First-principles data

* non-crystalline In–Ga–Zn oxide with [In]:[Ga]:[Zn] = 1:3:6, Ga atom (bonded to 4 O; 3.98 Å from the defect) at an O vacancy (charge +2; the missing O was bonded to 2 Ga and 2 Zn; nearest metals Zn at 2.1 Å, Ga at 2.5 Å, Zn at 2.5 Å, Ga at 3.3 Å and Ga at 3.3 Å): r2SCAN meta-GGA (remark: such values missed their lab check; a learned potential made the glass; includes a lasting rearrangement of the glass) quadrupole coupling C_Q of ⁷¹Ga 16.8 MHz, field-gradient asymmetry η 0.32
* GaP (F-43m) with a substitutional carbon concentration of 1.5×10²¹ cm⁻³ (6.25% of the phosphorus sublattice), periodic dopants in charge state q = 0, undoped lattice parameters from r2SCAN, w/o SOC: r2SCAN meta-GGA (remark: not checked against measurements) Fermi level below the valence band edge (undoped host with as many holes in jellium) 0.333 eV
* aqueous cleavage of the Si-Si bond of SiF3-SiH2PH2 (a cluster model of phosphorus-doped silicon) by F⁻, extra explicit waters: 3, etchant: 1 M, mechanism: associative: r²SCAN-D4/SMD//B3LYP-D4 (remark: this method missed its lab check) Gibbs energy barrier at 25 °C (largest rise from the reactants or any minimum reached first) 61.3 kJ/mol, log10 of the Eyring rate per bond in s⁻¹ (25 °C, 1 mol/L of etchant) 2.0
* GaN (space group P63mc) doped with 2.7×10²¹ cm⁻³ Zr (6.25% of the Ga sublattice), periodic dopants in charge state q = 0, undoped lattice parameters from r2SCAN, w/o SOC: TASK on r²SCAN geometries (remark: not checked against measurements; dopant states pin the Fermi level, so the carrier count is an estimate) shift of the valence band edge on doping (aligned at the host's cores) -0.131 eV, spectral weight kept by the valence band edge 84 %, share of the valence band edge on Zr 0.3 %, spin splitting of the valence band edge (minority minus majority) 0.002 eV, shift of the conduction band edge on doping (aligned at the host's cores) -0.046 eV, spectral weight kept by the conduction band edge 94 %
* *HfH(NH)F → *Hf(NH)F + *H on the Hf/N-terminated HfN(100) facet: r²SCAN+rVV10//rev-vdW-DF2 (remark: this method puts whole depositions too far uphill) reaction energy (each species adsorbed separately) 0.27 eV
* cluster of 4 Pd atoms on a MoSe2 monolayer, lowest-energy geometry found, no chemical reaction with the support: HSE06+D3(BJ)//r²SCAN+rVV10 (remark: the same calculation in r2SCAN+rVV10 missed its lab check) binding energy per atom against isolated adatoms (positive if bound) 0.15 eV, binding energy per atom against free atoms (positive if bound) 2.36 eV, energy to split into adsorbed clusters of 2 and 2 atoms 0.49 eV
* aqueous HF etching step breaking the Si-O bond of Si(CH2Cl)(CH3)2-OSiH3 (silylated oxide or low-k film cluster model), extra explicit waters: 3, etchant: 1 M, mechanism: associative: LC-ωPBE-D3(BJ)/SMD//B3LYP-D4 (remark: this method missed its lab check; the change with temperature is unreliable) log10 of the Eyring rate per bond in s⁻¹ (80 °C, 1 mol/L of etchant) -4.2
* cubic indium(III) oxide, Zn-on-In substitution, site In (C2), neutral defect, 1 unpaired electron, N_def = 1×10²⁰/cm³: PBEsol (partly with r²SCAN force constants) + T-matrix and Boltzmann transport (remark: the same calculation in r2SCAN missed its lab check; leaves out scattering by the defect's spin or reorientation; the change in the bonds probably reaches beyond the atoms calculated; sensitive to a small gap between the defect's levels) lattice thermal conductivity at 300 K (free paths limited by boundaries to 20 nm) 3.41 W/(m K), lattice thermal conductivity at 300 K (free paths limited by boundaries to 100 nm) 5.63 W/(m K), lattice thermal conductivity at 300 K (free paths limited by boundaries to 1000 nm) 9.43 W/(m K)
* non-crystalline In–Ga–Zn oxide with [In]:[Ga]:[Zn] = 4:1:1, In atom (bonded to 5 O; 3.24 Å from the defect) at interstitial H (charge -1; as H on metal; nearest metals Zn at 1.7 Å, In at 1.9 Å, In at 3.1 Å, Zn at 3.2 Å and In at 3.2 Å): r2SCAN meta-GGA (remark: such values missed their lab check, which had only other elements; a learned potential made the glass; usually not the lowest form at this charge; the sign means little, as η is near 1) quadrupole coupling C_Q of ¹¹⁵In 155 MHz, field-gradient asymmetry η 0.91
* non-crystalline Ga-Zn oxide of metal composition Ga:Zn = 1:5, O atom (bonded to 4 Zn; 2.94 Å from the defect) at an O vacancy holding one H (charge +1; as H on metal; the missing O was bonded to 1 Ga and 2 Zn; nearest metals Zn at 1.7 Å, Zn at 1.8 Å, Ga at 2.9 Å, Zn at 3.0 Å and Zn at 3.5 Å): r2SCAN meta-GGA (remark: not checked against measurements; a learned potential made the glass; without the cell's charged background, about 0.2 eV higher per unit of positive charge; with the core hole its sign may differ) initial-state O 1s binding-energy shift (relative to its element's mean in the defect-free film) -0.18 eV, initial-state O 1s binding-energy shift (relative to the same atom without the defect) 0.06 eV
* non-crystalline Ga-Zn oxide of metal composition Ga:Zn = 2:1, O atom (bonded to 3 Ga and 1 Zn; 3.70 Å from the defect) at an O vacancy (charge 0; the missing O was bonded to 2 Ga and 1 Zn; nearest metals Zn at 1.5 Å, Ga at 1.6 Å, Ga at 1.8 Å, Ga at 3.1 Å and Ga at 3.3 Å): r2SCAN meta-GGA (remark: not checked against measurements; a learned potential made the glass; with the core hole its sign may differ) initial-state O 1s binding-energy shift (relative to its element's mean in the defect-free film) 0.88 eV, initial-state O 1s binding-energy shift (relative to the same atom without the defect) -0.32 eV
* wurtzite GaN (P63mc), Ca on Ga's site next to interstitial Be, charge +1, C1 but nearly Cs symmetry, local vibrational mode: the highest of 9 found about its light atoms, mainly a stretch of N-Be: r2SCAN meta-GGA (remark: further local modes may be missing) harmonic wavenumber 1005 cm-1, harmonic wavenumber (¹⁵N in place of ¹⁴N at an N 1.59 Å from the defect's Be) 996 cm-1
* W(s) formation from W(CH3)6(g) and 6 H2O(g) with 6 CO(g) and 15 H2(g) as by-products: optB88-vdW//rev-vdW-DF2 (remark: this method missed its lab check, putting depositions too far uphill) electronic reaction energy 8.79 eV, reaction free energy with each gas at 1 bar (200 °C) -2.41 eV, reaction free energy with each gas at 1 bar (300 °C) -4.13 eV, reaction free energy with each gas at 1 bar (400 °C) -5.89 eV
* substitutional Re on the Zr site in amorphous Cu50Zr50, sample mean, one value per site: PBEsol on r²SCAN geometries (remark: not checked against measurements; a learned potential made the glass; only 1 site gave a value) substitution energy (against bulk Re and bulk Zr) 0.87 eV
* Ge(111), with one H on each top Ge atom, etch step (*Ge)2GeF2 + HF(g) + HF(g) → (*Ge)GeF3 + *GeH + HF(g) (HF breaking the Ge-Ge back bond, with a second HF as the proton's relay; once the site has reacted with 1 HF), 1.25 nm² cell: r²SCAN+rVV10 lower bound on the transition state's imaginary frequency 1242 cm-1
* α-cristobalite SiO2(101) with 4.9 single silanols per nm², band of the bend of OH bonded to Hf and Si (mixed with the bend of OH bonded to Hf; Hf-O stretch of OH bonded to Hf; the lower in wavenumber of 2 such; 2 modes per cell) at the reacting site before the step Hf-O-H* + SiMe3(NMe2) → Hf-O-SiMe3* + HNMe2 (earlier: HfCl4 binds at O-H and loses Cl as HCl, then H2O replaces the grafted group's Cl with OH, releasing HCl (three times)), 1.6 nm² cell: r²SCAN+rVV10 (remark: not checked against measurements; less sure, as it couples to atoms that were held) infrared intensity (per cell, field normal to the surface) 33 km/mol
* the fourth transition state in the aqueous cleavage of the Mo-O bond of MoO2(OH)-OMoO2OH (a cluster model of MoO3) by HF2⁻, 2 further explicit waters, etchant at 1 mol/L, a path on which the metal first binds the new group; at this point: Mo-O breaks: ωB97M-V/SMD//B3LYP-D4 intrinsic atomic orbital charge on the central Mo 2.00 e, intrinsic atomic orbital charge on the leaving O -0.85 e
* non-crystalline In-Zn oxide of metal composition In:Zn = 5:1, O atom (bonded to 2 In and 2 Zn; 2.27 Å from the defect) at an O vacancy holding two H (charge +2; as one H on metal and a hydroxyl; the missing O was bonded to 3 In; nearest metals In at 2.0 Å, In at 2.3 Å, In at 2.7 Å, Zn at 2.8 Å and In at 3.5 Å): r2SCAN meta-GGA (remark: not checked against measurements; a learned potential made the glass; without the cell's charged background, about 0.2 eV higher per unit of positive charge; with the core hole its sign may differ) initial-state O 1s binding-energy shift (relative to its element's mean in the defect-free film) 0.09 eV, initial-state O 1s binding-energy shift (relative to the same atom without the defect) 0.27 eV
* non-crystalline In-Zn oxide of metal composition In:Zn = 2:1, O atom (bonded to 3 In and 1 Zn; 2.66 Å from the defect) at an O vacancy (charge +2; the missing O was bonded to 1 In and 3 Zn; nearest metals Zn at 1.9 Å, Zn at 2.3 Å, Zn at 2.4 Å, In at 2.5 Å and In at 3.3 Å): HSE06 on r²SCAN geometries (remark: such values missed their lab check; a learned potential made the glass) quadrupole coupling C_Q of ¹⁷O 1.92 MHz
* layered hexagonal (held flat) GaN with Sr on 4.17% of the cation sites and Zr on 4.17% of the cation sites, stress-free, one quasi-random Ga44Sr2Zr2N48 cell: r²SCAN+rVV10 effective coordination number of Ga 3.6, mean bond length of Ga 1.951 Å, effective coordination number of Sr 4.7, mean bond length of Sr 2.352 Å, effective coordination number of Zr 4.5, mean bond length of Zr 2.109 Å
* the reaction SiHN(CH3)2* → SiN(CH3)2* + H* on Ni/Si-terminated NiSi(010) (axes b < a < c): rev-vdW-DF2 Si-H distance in the transition state (breaking bond) 2.48 Å, magnitude of the transition state's imaginary frequency (rigid slab) 349 cm-1, net Bader charge on the adsorbate in the transition state 0.21 e, zero-point correction to the forward barrier -0.09 eV
* Al4Sb3As (P-43m), Y on Al's site, an ordered alloy, in the growth that favours it most, with chemical potentials relative to the elements of -2.46 eV for Y and 0 eV for Al: r²SCAN+rVV10 with HSE06 band edges (remark: not converged with the cell's size; not checked against measurements) formation energy with Fermi level at valence band top (charge +1) 2.33 eV
* dissociation of adsorbed Si2H6 into SiH3SiH2* and H* on Si-terminated WSi2(112) (tetragonal phase) bearing 4.0 N(CH3)2 per nm², simulation cell of 1.24 nm² in the surface plane: rev-vdW-DF2 (remark: this method missed its lab check on clean surfaces' barriers) activation barrier from the adsorbed reactant 0.65 eV, reverse activation barrier from the separately adsorbed products 1.34 eV, energy of the transition state relative to the gas-phase reactant 0.31 eV, energy of the transition state less that on the clean surface, both relative to the gas 0.42 eV
* CoSi2 (Fm-3m), Bi migration by the vacancy mechanism, on Si's site, paired with a vacancy of Si: r2SCAN meta-GGA Bader charge of Bi (at the transition state) 0.21 e, magnetic moment of Bi (at the transition state) 0 μB, relaxation volume (at the transition state) 6.8 Å³, shortest Bi-Co distance (at the transition state) 2.50 Å, shortest Bi-Si distance (at the transition state) 2.74 Å